Computed values

Hf₂Si₂O₅N₂ glass, reaction Hf-O + H2 → Hf-H + H-O of one molecule with one Hf-O bond, at one 1.96 Å bond picked for a low transition state, with the attacked Hf bonded to 4 O and 2 N, and the leaving O to 1 Si and 1 Hf at an angle of 131° to the bond by transition-state theory on r2SCAN+rVV10 (remark: not checked against measurements; a learned potential made the glass; the attacked bond doesn't fully break; no tunnelling or back reaction) -> log10 of the prefactor in s⁻¹ (including the zero-point term, 25 °C) 13.4, log10 of the prefactor in s⁻¹ (including the zero-point term, 400 °C) 12.9, log10 of the prefactor in s⁻¹ (including the zero-point term, 900 °C) 12.7
SrTiO₃ glass, reaction Ti-O + NH3 → Ti-NH2 + H-O of one molecule with one Ti-O bond, at one 1.92 Å bond picked as typical, with the attacked Ti bonded to 5 O, and the leaving O to 3 Ti and 2 Sr at angles of 84°, 92°, 102° and 114° to the bond by transition-state theory on r2SCAN+rVV10 (remark: not checked against measurements; a learned potential made the glass; other bonds change too; includes the molecule's move from another atom, where it may react more easily; the attacked bond doesn't fully break; no tunnelling or back reaction) -> log10 of the prefactor in s⁻¹ (including the zero-point term, 25 °C) 15.2, log10 of the prefactor in s⁻¹ (including the zero-point term, 400 °C) 14.2, log10 of the prefactor in s⁻¹ (including the zero-point term, 900 °C) 14.0
GeSe glass, reaction Ge-Ge + NH3 → Ge-NH2 + H-Ge of one molecule with one Ge-Ge bond, at one 2.5 Å bond picked for a low transition state, with the attacked Ge bonded to 4 Ge, and the leaving Ge to 3 Se and 1 Ge at angles of 92°, 93° and 148° to the bond by transition-state theory on r2SCAN+rVV10 (remark: not checked against measurements; a learned potential made the glass; a higher saddle may lie on the way; no tunnelling or back reaction) -> log10 of the prefactor in s⁻¹ (including the zero-point term, 25 °C) 15.5, log10 of the rate constant in s⁻¹ (once the molecule is beside the bond, 400 °C) 7.5, log10 of the rate per bond in s⁻¹ (in equilibrium with the gas at 1 bar, 400 °C) -4.9, log10 of the prefactor in s⁻¹ (including the zero-point term, 400 °C) 14.1, log10 of the rate constant in s⁻¹ (once the molecule is beside the bond, 900 °C) 10.0, log10 of the rate per bond in s⁻¹ (in equilibrium with the gas at 1 bar, 900 °C) -0.6
amorphous SiO2 of ordinary density, built by bond switching, reaction Si-O + HBr → Si-Br + H-O of one molecule with one Si-O bond, at one 1.61 Å bond picked as typical, with the attacked Si bonded to 4 O, and the leaving O to 2 Si at an angle of 146° to the bond by transition-state theory on r2SCAN+rVV10 (remark: not checked against measurements; the glass is a bond-switching model; the attacked bond doesn't fully break; no tunnelling or back reaction) -> log10 of the prefactor in s⁻¹ (including the zero-point term, 900 °C) 12.3
fluorosilicate glass (SiOF) with 7 atomic percent fluorine (model composition Si₃₆F₈O₆₈), reaction Si-O + HBr → Si-Br + H-O of one molecule with one Si-O bond, attack at the Si of one SiO4 unit, 1.62 Å bond taken as typical, leaving O shared by 2 Si with a bridging angle of 150° by transition-state theory on r2SCAN+rVV10 (remark: not checked against measurements; the glass is a bond-switching model; rough, as the saddle's unstable mode wasn't resolved; no tunnelling or back reaction) -> log10 of the prefactor in s⁻¹ (including the zero-point term, 900 °C) 11.3
GeSe₂ glass, reaction Se-Se + H2S → Se-SH + H-Se of one molecule with one Se-Se bond, one 2.34 Å target bond screened for a low TS, attacked Se coordinated by 1 Se and 1 Ge, leaving Se coordinated by 1 Se and 1 Ge at 102° to the bond by transition-state theory on r2SCAN+rVV10 (remark: not checked against measurements; a learned potential made the glass; other bonds change too; no tunnelling or back reaction) -> log10 of the prefactor in s⁻¹ (including the zero-point term, 25 °C) 12.6, log10 of the rate constant in s⁻¹ (once the molecule is beside the bond, 400 °C) 0.4, log10 of the rate per bond in s⁻¹ (in equilibrium with the gas at 1 bar, 400 °C) -5.3, log10 of the prefactor in s⁻¹ (including the zero-point term, 400 °C) 11.8, log10 of the rate constant in s⁻¹ (once the molecule is beside the bond, 900 °C) 5.0, log10 of the rate per bond in s⁻¹ (in equilibrium with the gas at 1 bar, 900 °C) -0.9
Ta₂O₅ glass, reaction Ta-O + CH3OH → Ta-OCH3 + H-O of one molecule with one Ta-O bond, single typical site: bond length 2.03 Å, Ta under attack with 6 O neighbors, departing O with 3 Ta neighbors and angles to the bond of 130° and 135° by transition-state theory on r2SCAN+rVV10 (remark: not checked against measurements; a learned potential made the glass; other bonds change too; includes the molecule's move from another atom, where it may react more easily; the attacked bond doesn't fully break; no tunnelling or back reaction) -> log10 of the prefactor in s⁻¹ (including the zero-point term, 25 °C) 14.6, log10 of the prefactor in s⁻¹ (including the zero-point term, 400 °C) 13.7, log10 of the prefactor in s⁻¹ (including the zero-point term, 900 °C) 13.5